formula, system, functional, remark, metastable (3+/4+) thermodynamic transition level above the valence band edge [eV], metastable (2+/3+) thermodynamic transition level above the valence band edge [eV], metastable (+/2+) thermodynamic transition level above the valence band edge [eV], metastable (0/+) thermodynamic transition level above the valence band edge [eV], metastable (-/0) thermodynamic transition level above the valence band edge [eV]
monoclinic hafnium(IV) oxide, lutetium–sulfur defect pair (LuHf–SO), DFT-r2SCAN, a level of Lu_Hf–S_O may be missing, -0.14, 1.26, 0.60, 1.80, 1.22